Calculations on a sheet of Cu2SnCl6 (R3) (1 layer) with r2SCAN+D3(BJ) yield a hole conductivity effective mass (directional harmonic mean) of 1.831 m_e.

With r2SCAN+rVV10, we obtain for PbBi2TeSe3 (P2/m) a hole conductivity effective mass (directional harmonic mean) of 0.224 m_e and an excess enthalpy over a mechanical mixture of R-3m PbBi2Te4 and R-3m PbBi2Se4 of -8.986 meV atom⁻¹.

With PBEsol+D3(BJ), we obtain for a sheet of Ga2TeSe (C2/m) (3 layers) a hole conductivity effective mass (directional harmonic mean) of 1.794 m_e.

With r2SCAN+rVV10, we obtain for Co2Ge3O8 (C2/m) a hole conductivity effective mass (directional harmonic mean) of 3.471 m_e and a max. atomic spin moment ms of 2.599 μ_B.

With r2SCAN+D3(BJ)-ATM+SOC, we obtain for CaMgSbI (R-3m) a hole conductivity effective mass (directional harmonic mean) of 0.399 m_e.

Calculations on Sn5SiN8 (R-3m) with GGA-PBEsol yield a hole conductivity effective mass (directional harmonic mean) of 0.782 m_e, a Voigt–Reuss–Hill shear modulus of 107.7 GPa, a Young's modulus (Voigt–Reuss–Hill average) of 271.6 GPa, a highest phonon frequency at q = 0 for the cell used in the calculation of 761.7 cm^-1, an excess enthalpy over a mechanical mixture of Fd-3m Si3N4 and Fd-3m Sn3N4 of 81.59 meV atom⁻¹ and a Voigt-Reuss-Hill Poisson ratio ν_VRH of 0.261.

With r²SCAN, we obtain for Cs4IrS4 (C2/m) (remark: not the ground state; doubtful: the gap is so narrow that the bands may be inverted) a hole conductivity effective mass (directional harmonic mean) of 2.649 m_e.

Calculations on Pb6Te3Se2S (Pmm2) with HISS (remark: doubtful) yield a hole conductivity effective mass (directional harmonic mean) of 0.117 m_e.

Calculations on K4As3PH4 (P1) with r²SCAN (remark: doubtful) yield a hole conductivity effective mass (directional harmonic mean) of 1.712 m_e.

Calculations on CsRbCaCl4 (I4mm) with GAM yield a hole conductivity effective mass (directional harmonic mean) of 2.971 m_e.

With GGA-PBEsol, we obtain for wolframite-type MgMoO4 (remark: doubtful) a hole conductivity effective mass (directional harmonic mean) of 2.955 m_e.

With r2SCAN+D3(BJ), we obtain for La2Bi2O4IBr3 (I4mm) a hole conductivity effective mass (directional harmonic mean) of 1.643 m_e, a median energy of optical transitions of 6.519 eV and an excess enthalpy over a mechanical mixture of P4mm LaBiO2I2 and P4mm LaBiO2Br2 of 17.42 meV atom⁻¹.

With r²SCAN, we obtain for CdAl4Sb2As2Se (Pm) a hole conductivity effective mass (directional harmonic mean) of 0.265 m_e and a median energy of optical transitions of 4.440 eV.

Calculations on Pb5S3Se2 (C2/m) with DFT-LDA (remark: doubtful: the gap is so narrow that the bands may be inverted) yield a hole conductivity effective mass (directional harmonic mean) of 0.106 m_e.

With GGA-PBEsol, we obtain for RbPt2Se2S (C2/m) a hole conductivity effective mass (directional harmonic mean) of 0.845 m_e and an excess enthalpy over a mechanical mixture of R-3m RbPt2Se3 and R-3m RbPt2S3 of 1.464 meV atom⁻¹.

Calculations on MgTe (Cmc21) with r²SCAN yield a hole conductivity effective mass (directional harmonic mean) of 0.507 m_e, a Voigt–Reuss–Hill shear modulus of 13.42 GPa, a Young's modulus (Voigt–Reuss–Hill average) of 36.00 GPa, a Voigt-Reuss-Hill Poisson ratio ν_VRH of 0.342, a polycrystalline longitudinal sound velocity of 3.862 km s⁻¹ and a S-wave velocity of the polycrystalline material of 1.894 km s⁻¹.